Simulation summary

With PBEsol, we obtain for Y,Gd-codoped m-Hf₀.₅Zr₀.₅O₂ (P21/c), 6.25% Y and 6.25% Gd per cation site, compensating V_O on 3.12% of O sites (stress-free, one quasi-random Hf14Zr14Y2Gd2O62 cell) a direction-averaged clamped-strain static permittivity of 19.2, an ε_min^S (static, smallest principal value) of 16.5, a second-largest principal static permittivity at constant strain of 19.6 and a maximum principal static dielectric constant, strain-clamped of 21.4.
With r²SCAN, we obtain for polar orthorhombic (Pca21) ZrO₂ with Ba on 3.12% of the cation sites and Ta on 6.25% of the cation sites (stress-free, one quasi-random Zr29Ta2BaO64 cell) a direction-averaged clamped-strain static permittivity of 27.7, an ε_11^S (static, a = long axis) of 23.4, a κ along b (static, fixed strain) of 30.8 and a static relative permittivity ε_r along the polar c-axis at constant strain of 29.0.